Simulation summary

[LDA] MgH4ZnO4, neutral vacant hydrogen site (site 1 of 2) in a sheet, periodic cell with 20 atoms: total spin magnetic moment of the cell = 1 μB, maximum local spin moment = 0.585 μB
[mBJ] α-LiAlO2, neutral fluorine at an interstitial site, periodic cell with 28 atoms: total spin magnetic moment of the cell = 1 μB, maximum local spin moment = 0.524 μB